Computed values

compound & symmetry & case & theory & mean electron mass [electron masses] \\
\hline
SrTi$_3$O$_7$ & P2$_1$/m & -1% uniaxial strain along [100] & GGA-PBEsol & 1.64 \\
C28H14O6 & P21/c & at 8 GPa & r²SCAN & 1.57 \\